DFT results

Formula; Space group; System; Method; Result; observed
ceria (CeO₂); -; -2% uniaxial strain along [111]; WC; calculated bandgap energy 1.97 eV; unstrained CeO2 (Fm-3m): band gap = 3.2 eV (bulk)
tetragonal Al₂InP₃; I4̄m2; on the lattice of InAl2As3; PBE0@PBE; calculated Eg (direct) 2.762 eV; -